Calculated properties

* bare W(110), Br atom (bonded to 3 W of the surface) of reacted HBr (split into Br (on W) and H (on W)), coverage 0.88 per nm²: r²SCAN on r²SCAN+rVV10 geometries (remark: other products may be lower) Br Bader charge (ground state) -0.53 e, final-state Bader charge of Br, including the core-hole charge -0.06 e, core-hole-induced increase in the adsorbate's Bader electron count (overestimates CT) 0.54